First-principles data

| compound | space group | system | theory | remark | result |
|---|---|---|---|---|---|
| tetragonal Al1 In1 P2 | P4̄m2 | nickel at the indium position (NiIn) | r²SCAN | - | Bader charge on Ni for defect charge state q = -1 0.50 e; Bader charge on Ni for defect charge state q = -2 0.31 e |
| tetragonal lead(II) titanate | - | nickel at the titanium position (NiTi) | r²SCAN | this charge state isn't settled | Bader charge on Ni for defect charge state q = 0 1.54 e; Bader charge on Ni for defect charge state q = -1 1.48 e |